Calculated properties

tungsten aluminum carbide W2AlC (P6_3/mmc), biaxial ε∥ = -2.25%, (10-10) plane / r2SCAN / electronic density of states near the Fermi level (within about 0.2 eV) 0.535 states/eV per atom / E(ε) − E(0) 17.94 meV atom⁻¹ / average in-plane normal stress (+ tensile, − compressive) -10.04 GPa
strontium bismuth bromide Sr2BiBr2 (I4/mmm) / AM05 (remark: doubtful) / electronic density of states near the Fermi level (within about 0.2 eV) 0.587 states/eV per atom